Calculated properties

CuAu-ordered InAlAs2 [P-4m2], H_i center by r²SCAN, against HSE06's band edges => defect's donor level, below the conduction-band bottom 0.63 eV, defect's deepest level, from the nearer band edge 0.63 eV, defect's acceptor level, above the valence-band top 0.82 eV, formation energy of interstitial H⁺ at the valence-band top 1.19 eV
gurimite (Ba3V2O8), H_i center by r²SCAN, against HSE06's band edges => defect's donor level, below the conduction-band bottom 1.29 eV, defect's acceptor level, above the valence-band top 4.49 eV, defect's deepest level, from the nearer band edge 1.29 eV, formation energy of interstitial H⁺ at the valence-band top, from H2 gas -2.28 eV
orthorhombic ZnSiN2 [Pna21], Ge on N's site by r²SCAN+rVV10, against HSE06's band edges => defect's donor level, below the conduction-band bottom 2.77 eV, defect's acceptor level, above the valence-band top 2.96 eV, defect's deepest level, from the nearer band edge 2.14 eV, peak of the defect's emission 2.46 eV, defect's classical barrier to capture 3.07 eV
RbK2Tl2In2I7 [I4/mmm], V_I center by r²SCAN, against HSE06's band edges => defect's donor level, below the conduction-band bottom 0.70 eV, defect's deepest level, from the nearer band edge 0.70 eV
wurtzite AlSb, H_i center by r²SCAN+rVV10, against HSE06's band edges => defect's donor level, below the conduction-band bottom 1.19 eV, defect's acceptor level, above the valence-band top 0.45 eV, defect's deepest level, from the nearer band edge 0.45 eV, formation energy of interstitial H⁺ at the valence-band top 1.53 eV
ZnGa2S4 [Pnma], P_S center by r²SCAN, against HSE06's band edges => defect's donor level, below the conduction-band bottom 2.18 eV, dopant acceptor level above the valence-band top 2.02 eV, defect's deepest level, from the nearer band edge 0.80 eV
stishovite (SiO2), Li_i center by r²SCAN, against HSE06's band edges => defect's donor level, below the conduction-band bottom 1.40 eV, defect's deepest level, from the nearer band edge 1.40 eV
Mg3AsP [P3m1], H_i center by r²SCAN+rVV10, against HSE06's band edges => defect's donor level, below the conduction-band bottom 0.82 eV, defect's acceptor level, above the valence-band top 0.87 eV, defect's deepest level, from the nearer band edge 0.82 eV, formation energy of interstitial H⁺ at the valence-band top 0.88 eV
TlLaTe2 [R-3m], interstitial H by r²SCAN, against HSE06's band edges => defect's donor level, below the conduction-band bottom 1.33 eV, defect's acceptor level, above the valence-band top 0.15 eV, defect's deepest level, from the nearer band edge 0.15 eV, formation energy of interstitial H⁺ at the valence-band top, from H2 gas 1.60 eV
MgZn3Po4 [P-43m], interstitial H by r²SCAN+rVV10, against HSE06's band edges => defect's donor level, below the conduction-band bottom 0.05 eV, defect's acceptor level, above the valence-band top 0.74 eV, defect's deepest level, from the nearer band edge 0.05 eV, formation energy of interstitial H⁺ at the valence-band top 1.21 eV
Mg4As2Te [I-4m2], interstitial H by r²SCAN, against HSE06's band edges => defect's donor level, below the conduction-band bottom 0.76 eV, defect's deepest level, from the nearer band edge 0.76 eV, defect's acceptor level, above the valence-band top 1.32 eV, formation energy of interstitial H⁺ at the valence-band top 0.36 eV
BeSiB2N4 [I-4], F_i center by r²SCAN, against HSE06's band edges => defect's donor level, below the conduction-band bottom 2.35 eV, defect's acceptor level, above the valence-band top 3.26 eV, defect's deepest level, from the nearer band edge 2.35 eV